Relaxed structures from a DFT study of interstitial H at the Ga core of the Frank partial of vacancy type in GaAs (F-43m)

They can include metastable forms and reference structures, such as a clean host or a free molecule. Learned potentials proposed many of the starting structures, and made any amorphous part.

The defect in the dipole's cell (As308Ga308H, charge -1), relaxed in r2SCAN:
617
Lattice="21.3215 -21.2769 -1.8854 20.0624 21.2769 1.9412 0 0 16.0337" pbc="T T T"
As 23.965 -11.877 0.046
Ga 26.283 -11.047 0.026
As 26.28 -8.592 0.03
Ga 21.702 -7.75 0.049
Ga 28.526 -7.627 0.007
As 33.062 -7.476 0.017
Ga 7.862 -6.636 0.04
As 21.712 -5.305 0.049
As 28.486 -5.223 0.027
Ga 24.013 -4.539 0.038
As 7.914 -4.166 0.029
Ga 30.567 -3.959 -0.015
Ga 10.277 -3.611 -0.036
Ga 3.345 -2.956 0.028
As 24.129 -2.105 0.036
Ga 29.654 -1.727 -0.029
Ga 26.406 -1.232 0.019
As 3.496 -0.471 0.039
As 37.711 -0.349 0.042
As 19.107 -18.34 0.084
Ga 21.49 -17.58 0.089
As 21.581 -15.116 0.067
Ga 23.937 -14.34 0.056
Ga 16.946 -14.093 0.072
As 17.001 -11.628 0.066
Ga 19.347 -10.943 0.06
Ga 12.428 -10.394 0.073
As 19.379 -8.493 0.058
As 12.444 -7.939 0.085
Ga 14.813 -7.383 0.055
Ga 35.272 -6.271 0.052
As 14.849 -4.953 0.057
Ga 17.196 -4.324 0.062
As 35.318 -3.76 0.084
Ga 37.645 -2.854 0.06
As 17.256 -1.906 0.084
Ga 19.572 -1.171 0.063
Ga 12.708 -0.592 0.09
Ga 14.966 2.116 0.213
As 12.61 1.738 0.866
Ga 9.477 7.563 1.786
As 7.36 6.18 1.935
As 14.098 7.649 1.922
As 9.537 10.017 1.871
As 16.305 11.027 1.95
Ga 11.693 11.327 1.915
Ga 27.459 -14.292 2.031
As 27.474 -11.792 2.036
Ga 29.689 -10.629 2.008
As 29.762 -8.169 2.025
Ga 25.148 -7.767 2.037
Ga 31.9 -6.79 2.028
As 25.147 -5.316 2.042
Ga 27.407 -4.39 2.03
As 31.893 -4.286 2.018
As 4.501 -3.833 2.03
Ga 6.89 -3.163 2.031
Ga 34.079 -2.957 2.05
As 27.755 -1.964 2.023
Ga 23.011 -1.25 2.041
As 7.173 -0.65 2.019
As 34.088 -0.312 2.014
Ga 4.811 0.317 2.017
Ga 38.949 0.453 2.041
Ga 31.9 0.981 2.012
As 23.004 1.178 2.039
Ga 25.317 1.947 2.025
As 4.968 2.818 2.006
As 32.165 3.475 2.011
Ga 7.376 3.607 2.014
Ga 34.546 4.048 2.019
As 25.312 4.356 2.018
As 18.545 4.525 2.041
Ga 27.658 4.924 2.011
Ga 20.834 5.304 2.022
As 34.651 6.534 2.008
As 27.729 7.36 2
As 20.849 7.744 1.99
Ga 30.106 7.871 2.004
Ga 23.163 8.48 1.993
Ga 16.34 8.586 1.962
As 30.123 10.328 1.996
As 23.187 10.924 1.98
Ga 25.527 11.606 1.985
Ga 18.609 11.87 1.964
As 25.56 14.055 1.975
As 18.63 14.326 1.955
Ga 20.969 15.107 1.966
As 21.036 17.567 1.957
As 22.68 -18.407 2.098
Ga 17.937 -17.489 2.087
As 25.118 -15.149 2.063
As 18.061 -15.008 2.075
Ga 20.422 -14.276 2.073
As 20.477 -11.812 2.063
As 13.544 -11.326 2.066
Ga 22.813 -11.044 2.052
Ga 15.897 -10.709 2.069
As 22.838 -8.586 2.05
As 15.922 -8.259 2.07
As 8.956 -7.561 2.052
Ga 18.269 -7.618 2.063
Ga 11.305 -6.955 2.059
As 18.297 -5.181 2.067
As 11.323 -4.472 2.066
Ga 20.612 -4.45 2.056
Ga 13.733 -4.11 2.062
As 20.701 -2.014 2.057
As 13.713 -1.716 2.07
Ga 16.092 -1.074 2.076
As 16.267 1.316 2.089
Ga 18.534 2.095 2.058
Ga 14.002 5.257 2.125
As 11.577 4.74 2.533
As 12.754 1.499 3.382
As 10.854 6.875 3.66
Ga 12.902 8.27 3.906
As 12.896 10.698 3.926
As 19.97 20.877 3.946
Ga 26.276 -11.041 4.041
As 26.283 -8.582 4.042
As 12.445 -7.927 4.04
Ga 28.519 -7.588 4.022
As 33.076 -7.475 4.037
As 28.505 -5.191 4.034
Ga 24.011 -4.544 4.047
Ga 30.568 -3.892 4.024
Ga 3.351 -2.959 4.029
As 24.115 -2.111 4.05
Ga 29.566 -1.704 3.99
Ga 26.391 -1.249 4.025
As 3.502 -0.475 3.998
As 37.712 -0.353 4.047
Ga 1.161 0.396 3.992
As 30.55 0.498 4.023
Ga 35.358 0.51 4.013
As 26.41 1.137 4.04
Ga 21.874 2.018 4.044
Ga 15.051 2.11 4.024
As 8.558 2.614 4.042
As 35.619 3.05 4.022
Ga 3.748 3.651 3.992
As 28.744 4.113 4.036
As 21.923 4.453 4.033
Ga 31.132 4.476 4.027
Ga 24.231 5.19 4.037
Ga 17.439 5.348 4.044
As 31.212 6.939 4.011
Ga 33.574 7.491 4.014
As 24.276 7.621 3.998
As 17.442 7.78 3.986
Ga 26.615 8.276 3.983
Ga 19.738 8.588 3.996
As 26.642 10.711 3.983
As 19.747 11.037 3.975
Ga 29.014 11.256 3.996
Ga 15.132 11.768 3.958
Ga 22.073 11.799 3.982
As 15.143 14.241 3.95
As 22.116 14.256 3.972
Ga 24.469 14.971 3.981
Ga 17.458 15.13 3.958
As 17.506 17.6 3.957
Ga 19.869 18.398 3.963
As 19.107 -18.342 4.095
Ga 21.492 -17.583 4.102
As 21.58 -15.118 4.08
Ga 23.936 -14.341 4.07
Ga 16.942 -14.102 4.076
As 23.961 -11.877 4.059
As 16.999 -11.636 4.069
Ga 19.345 -10.947 4.067
Ga 12.433 -10.381 4.053
As 19.378 -8.497 4.065
Ga 21.702 -7.753 4.056
Ga 14.811 -7.363 4.079
Ga 7.854 -6.631 4.056
Ga 35.276 -6.264 4.066
As 21.71 -5.309 4.058
As 14.839 -4.927 4.089
Ga 17.19 -4.321 4.071
As 7.897 -4.158 4.061
As 35.278 -3.739 4.08
Ga 37.633 -2.853 4.071
As 17.255 -1.903 4.061
Ga 19.57 -1.164 4.051
Ga 12.713 -0.785 4.13
Ga 8.248 0.114 4.144
As 19.573 1.267 4.087
As 15.178 4.502 4.086
Ga 10.266 -3.636 4.173
Ga 11.034 3.09 4.248
As 10.356 -1.218 4.811
Ga 28.626 1.819 4.791
Ga 9.561 7.326 5.784
As 9.6 9.871 5.828
As 7.349 6.145 5.897
As 13.999 7.517 5.939
Ga 11.69 11.308 5.924
Ga 27.494 -14.311 6.044
As 27.489 -11.806 6.032
Ga 29.719 -10.671 5.954
As 29.776 -8.195 5.999
Ga 25.15 -7.76 6.046
Ga 31.898 -6.787 6.035
As 25.155 -5.31 6.048
Ga 27.419 -4.381 6.04
As 31.891 -4.276 6.041
As 4.465 -3.848 6.044
As 27.761 -1.954 6.038
As 34.136 -0.337 6.038
Ga 4.666 0.339 6.027
Ga 31.944 0.866 6.03
As 22.955 1.168 6.046
Ga 25.238 1.905 6.033
As 4.953 2.821 5.995
As 32.159 3.412 6.022
Ga 7.377 3.6 6.014
Ga 34.531 4.024 6.024
As 25.351 4.337 6.023
Ga 27.68 5.058 6.018
Ga 20.817 5.293 6.039
As 34.648 6.517 6.018
As 27.713 7.457 6.007
As 20.861 7.736 5.997
Ga 30.108 7.886 6.008
Ga 16.254 8.514 5.983
Ga 23.173 8.482 6.001
As 30.131 10.341 6.002
As 23.188 10.924 5.989
As 16.284 10.976 5.968
Ga 25.531 11.587 5.994
Ga 18.591 11.845 5.977
As 25.559 14.041 5.989
As 18.623 14.307 5.967
Ga 20.964 15.096 5.974
As 21.042 17.559 5.967
As 22.692 -18.405 6.109
Ga 17.936 -17.485 6.095
As 25.137 -15.148 6.071
As 18.06 -15.004 6.083
Ga 20.419 -14.273 6.081
As 20.477 -11.809 6.072
As 13.534 -11.302 6.069
Ga 22.812 -11.04 6.062
Ga 15.896 -10.722 6.072
As 22.84 -8.582 6.059
As 15.922 -8.278 6.071
As 8.97 -7.568 6.057
Ga 18.266 -7.622 6.069
Ga 11.355 -7.084 6.072
As 18.289 -5.188 6.072
As 11.41 -4.657 6.08
Ga 20.602 -4.456 6.06
Ga 13.746 -4.006 6.096
Ga 6.832 -3.164 6.063
Ga 34.075 -2.956 6.083
As 20.669 -2.022 6.063
As 13.862 -1.563 6.138
Ga 22.984 -1.259 6.05
Ga 16.213 -1.033 6.083
As 6.926 -0.635 6.08
Ga 38.956 0.451 6.055
As 16.068 1.369 6.13
Ga 18.4 2.111 6.077
As 18.516 4.538 6.069
Ga 13.905 5.07 6.073
As 12.114 3.427 6.383
As 10.386 -1.182 7.338
Ga 28.628 1.822 7.266
As 10.707 6.859 7.84
Ga 12.836 8.198 7.934
As 12.876 10.657 7.934
Ga 26.288 -11.041 8.04
As 26.291 -8.584 8.044
Ga 28.542 -7.621 8.02
As 33.069 -7.46 8.05
As 28.513 -5.213 8.033
Ga 24.006 -4.541 8.046
As 7.915 -4.166 8.046
Ga 10.278 -3.611 7.981
Ga 3.342 -2.956 8.049
As 24.114 -2.108 8.05
Ga 29.565 -1.707 8.046
Ga 26.387 -1.237 8.034
Ga 8.335 0.211 7.96
Ga 1.161 0.397 8.031
As 30.549 0.498 8.034
As 26.413 1.146 8.028
As 8.587 2.822 8.042
As 35.62 3.052 8.028
Ga 3.768 3.652 8
As 28.743 4.12 8.005
As 21.931 4.451 8.037
Ga 31.132 4.481 8.012
Ga 24.237 5.188 8.011
As 31.212 6.943 8.011
Ga 33.569 7.51 8.012
As 24.274 7.62 8.01
As 17.451 7.782 7.985
Ga 26.613 8.273 8.029
Ga 19.745 8.586 7.992
As 26.639 10.707 8.009
As 19.748 11.033 7.984
Ga 29.009 11.253 8.004
Ga 15.111 11.758 7.962
Ga 22.072 11.794 7.991
As 15.138 14.243 7.963
As 22.106 14.249 7.983
Ga 24.455 14.96 7.987
Ga 17.458 15.129 7.969
As 17.5 17.601 7.965
Ga 19.871 18.401 7.969
As 19.994 20.88 7.953
As 19.11 -18.338 8.1
Ga 21.492 -17.577 8.104
As 21.584 -15.113 8.084
Ga 23.94 -14.336 8.071
Ga 16.948 -14.09 8.086
As 23.969 -11.873 8.062
As 17.001 -11.625 8.08
Ga 19.347 -10.942 8.075
Ga 12.428 -10.394 8.088
As 19.378 -8.493 8.073
As 12.444 -7.939 8.101
Ga 21.7 -7.75 8.062
Ga 14.813 -7.383 8.071
Ga 7.862 -6.636 8.057
Ga 35.273 -6.256 8.084
As 21.706 -5.305 8.062
As 14.848 -4.953 8.073
Ga 17.194 -4.324 8.079
Ga 30.565 -3.897 8.053
As 35.271 -3.73 8.106
Ga 37.629 -2.854 8.085
As 17.254 -1.906 8.102
Ga 19.57 -1.17 8.081
Ga 12.709 -0.592 8.107
As 3.498 -0.471 8.055
As 37.712 -0.352 8.062
Ga 35.358 0.515 8.054
As 19.579 1.26 8.05
Ga 21.878 2.016 8.053
As 15.121 4.515 8.114
Ga 17.395 5.351 8.079
Ga 14.967 2.113 8.23
Ga 10.734 4.356 8.155
As 12.611 1.738 8.883
Ga 9.476 7.566 9.8
As 14.101 7.645 9.935
As 9.535 10.022 9.889
Ga 11.689 11.331 9.928
Ga 27.459 -14.292 10.048
Ga 29.688 -10.63 10.029
As 29.761 -8.171 10.043
Ga 25.147 -7.766 10.048
As 25.14 -5.316 10.046
Ga 27.398 -4.389 10.025
As 4.502 -3.833 10.048
Ga 6.891 -3.163 10.048
As 27.748 -1.963 10.039
As 7.173 -0.65 10.036
Ga 4.811 0.318 10.034
Ga 31.901 0.992 10.043
Ga 25.315 1.948 10.045
As 4.969 2.82 10.023
As 32.165 3.483 10.031
Ga 7.376 3.608 10.03
Ga 34.546 4.06 10.019
As 25.312 4.357 10.035
Ga 27.657 4.924 10.032
Ga 20.834 5.304 10.04
As 7.361 6.183 9.951
As 34.651 6.543 10.016
As 27.729 7.36 10.017
As 20.85 7.743 10.009
Ga 30.105 7.872 10.016
Ga 23.164 8.48 10.011
Ga 16.339 8.591 9.983
As 30.123 10.329 10.01
As 23.188 10.924 9.998
As 16.303 11.034 9.977
Ga 25.527 11.606 10.003
Ga 18.609 11.872 9.984
As 25.561 14.054 9.993
As 18.626 14.327 9.982
Ga 20.967 15.107 9.986
As 21.031 17.567 9.985
As 22.678 -18.406 10.114
Ga 17.953 -17.462 10.099
As 25.117 -15.148 10.079
As 18.072 -14.988 10.09
Ga 20.43 -14.265 10.089
As 20.482 -11.803 10.079
As 27.473 -11.792 10.052
As 13.547 -11.323 10.081
Ga 22.816 -11.039 10.067
Ga 15.899 -10.706 10.085
As 22.838 -8.583 10.063
As 15.922 -8.257 10.086
As 8.957 -7.561 10.068
Ga 18.27 -7.616 10.079
Ga 11.306 -6.956 10.076
Ga 31.9 -6.795 10.067
As 18.297 -5.18 10.083
As 11.324 -4.473 10.083
Ga 20.612 -4.449 10.071
As 31.892 -4.287 10.057
Ga 13.734 -4.11 10.08
As 20.7 -2.014 10.074
As 13.714 -1.716 10.088
Ga 23.01 -1.249 10.06
Ga 16.093 -1.075 10.095
As 34.089 -0.295 10.055
Ga 38.956 0.453 10.064
As 23.003 1.179 10.057
As 16.267 1.315 10.107
Ga 18.534 2.094 10.076
As 18.546 4.524 10.059
Ga 14.002 5.254 10.14
Ga 34.087 -2.956 10.152
As 11.576 4.742 10.548
As 12.753 1.499 11.399
As 10.854 6.876 11.675
Ga 12.904 8.268 11.915
As 12.899 10.696 11.932
Ga 28.501 -7.596 12.031
As 28.461 -5.201 12.035
Ga 3.346 -2.958 12.043
As 3.501 -0.474 12.014
Ga 1.159 0.396 12.009
Ga 35.407 0.6 12.01
Ga 15.051 2.11 12.042
As 35.639 3.111 12.02
Ga 3.746 3.651 12.008
Ga 31.133 4.495 12.043
As 31.213 6.952 12.025
Ga 33.577 7.494 12.029
As 24.277 7.621 12.015
As 17.443 7.78 12.004
Ga 26.617 8.276 12
Ga 19.738 8.589 12.014
As 26.643 10.711 12
As 19.747 11.037 11.994
Ga 29.016 11.255 12.012
Ga 15.123 11.793 11.981
Ga 22.074 11.798 11.999
As 15.122 14.274 11.995
As 22.116 14.255 11.991
Ga 24.469 14.97 11.999
Ga 17.444 15.141 11.981
As 17.467 17.61 11.996
Ga 19.843 18.399 11.985
As 19.973 20.877 11.96
As 19.106 -18.335 12.111
Ga 21.49 -17.582 12.118
As 21.581 -15.117 12.096
Ga 23.935 -14.343 12.087
Ga 16.948 -14.092 12.093
As 23.957 -11.879 12.075
As 17.003 -11.628 12.086
Ga 26.271 -11.046 12.056
Ga 19.349 -10.942 12.084
Ga 12.436 -10.382 12.071
As 26.27 -8.588 12.055
As 19.381 -8.493 12.082
As 12.447 -7.928 12.057
Ga 21.704 -7.75 12.071
As 33.09 -7.503 12.052
Ga 14.813 -7.363 12.097
Ga 7.855 -6.632 12.073
Ga 35.24 -6.174 12.105
As 21.713 -5.306 12.072
As 14.841 -4.927 12.107
Ga 24.015 -4.542 12.059
Ga 17.192 -4.321 12.089
As 7.899 -4.159 12.077
Ga 30.538 -3.948 12.057
Ga 37.525 -2.857 12.099
As 24.123 -2.109 12.064
As 17.256 -1.903 12.08
Ga 29.599 -1.722 12.055
Ga 19.572 -1.165 12.07
Ga 26.398 -1.24 12.054
Ga 12.713 -0.785 12.148
As 37.719 -0.348 12.056
As 30.572 0.492 12.059
As 26.419 1.144 12.056
As 19.574 1.265 12.105
Ga 21.876 2.017 12.063
As 8.557 2.614 12.058
As 28.748 4.111 12.053
As 15.178 4.502 12.102
As 21.924 4.452 12.051
Ga 24.232 5.19 12.055
Ga 17.439 5.348 12.06
Ga 10.267 -3.636 12.19
Ga 8.248 0.114 12.161
As 35.14 -3.652 12.27
Ga 11.033 3.091 12.264
As 10.355 -1.218 12.828
Ga 28.64 1.815 12.81
Ga 9.56 7.322 13.799
As 9.6 9.863 13.845
As 7.348 6.143 13.914
Ga 11.697 11.293 13.932
As 27.477 -11.821 14.049
Ga 29.703 -10.7 13.97
As 29.73 -8.241 14.013
Ga 31.839 -6.886 14.025
As 31.845 -4.45 14.026
As 34.214 -0.214 13.995
Ga 4.664 0.338 14.043
Ga 32.006 0.909 14.042
As 4.951 2.82 14.012
As 32.163 3.447 14.035
Ga 7.375 3.598 14.03
Ga 34.539 4.041 14.04
As 25.353 4.338 14.04
Ga 27.684 5.056 14.034
As 34.654 6.53 14.035
As 13.998 7.519 13.953
As 27.715 7.456 14.024
As 20.862 7.736 14.014
Ga 30.109 7.89 14.027
Ga 16.251 8.518 13.996
Ga 23.173 8.481 14.017
As 30.132 10.344 14.02
As 23.189 10.923 14.005
As 16.281 10.98 13.98
Ga 25.532 11.587 14.011
Ga 18.588 11.85 13.993
As 25.56 14.041 14.005
As 18.617 14.312 13.983
Ga 20.959 15.098 13.99
As 21.036 17.561 13.98
As 22.689 -18.407 14.126
Ga 17.943 -17.472 14.113
As 25.132 -15.153 14.088
As 18.064 -14.995 14.101
Ga 20.422 -14.269 14.098
Ga 27.489 -14.321 14.061
As 20.478 -11.806 14.089
As 13.536 -11.303 14.089
Ga 22.811 -11.039 14.08
Ga 15.898 -10.72 14.091
As 22.838 -8.582 14.077
As 15.925 -8.276 14.089
Ga 25.147 -7.762 14.064
As 8.971 -7.568 14.075
Ga 18.269 -7.621 14.087
Ga 11.356 -7.085 14.09
As 25.146 -5.313 14.066
As 18.294 -5.187 14.09
As 11.41 -4.658 14.097
Ga 20.609 -4.456 14.078
Ga 27.408 -4.389 14.059
Ga 13.746 -4.006 14.113
As 4.465 -3.847 14.056
Ga 6.832 -3.164 14.078
As 20.676 -2.022 14.081
As 27.761 -1.961 14.054
Ga 22.993 -1.261 14.069
Ga 16.213 -1.032 14.101
As 6.924 -0.635 14.097
Ga 38.954 0.455 14.066
As 22.961 1.167 14.064
As 16.067 1.369 14.147
Ga 25.245 1.907 14.051
Ga 18.4 2.11 14.093
As 18.516 4.536 14.085
Ga 13.904 5.072 14.088
Ga 20.817 5.293 14.056
As 13.862 -1.563 14.155
As 12.113 3.428 14.399
Ga 33.742 -2.737 14.504
Ga 28.642 1.82 15.284
As 10.385 -1.182 15.355
H 32.668 -2.13 15.553
As 10.707 6.857 15.857
Ga 8.334 0.21 15.976
Ga 1.157 0.396 16.047
As 30.575 0.502 16.024
Ga 35.368 0.557 16.047
As 26.422 1.15 16.044
Ga 3.764 3.649 16.018
As 28.748 4.12 16.021
Ga 31.135 4.492 16.029
Ga 24.237 5.188 16.027
As 31.214 6.951 16.031
Ga 33.574 7.508 16.034
As 24.275 7.62 16.027
As 17.45 7.781 15.998
Ga 12.835 8.196 15.951
Ga 26.615 8.272 16.045
Ga 19.744 8.586 16.007
As 12.876 10.653 15.951
As 26.639 10.707 16.026
As 19.747 11.034 15.997
Ga 29.01 11.253 16.023
Ga 15.107 11.763 15.972
Ga 22.071 11.794 16.006
As 15.131 14.245 15.964
As 22.106 14.249 15.997
Ga 24.455 14.96 16.002
Ga 17.447 15.138 15.984
As 17.488 17.611 15.962
Ga 19.86 18.403 15.978
As 19.992 20.882 15.969
As 19.58 1.26 16.066
Ga 21.88 2.015 16.068
As 8.587 2.822 16.058
As 35.63 3.08 16.054
As 15.119 4.518 16.131
As 21.932 4.45 16.054
Ga 17.394 5.351 16.094
Ga 10.734 4.355 16.173
